With rev-vdW-DF2, we obtain for Sc(C2H4)Br2 on the Al/Sc-terminated (111) surface of Al3Sc a maximum Sc-Br bond length within the adsorbate of 2.65 Å, a Sc–C bond length in the adsorbate of 2.42 Å, a maximum C-H bond length within the adsorbate of 1.12 Å and a length of the C–C bond in the adsorbed state of 1.53 Å.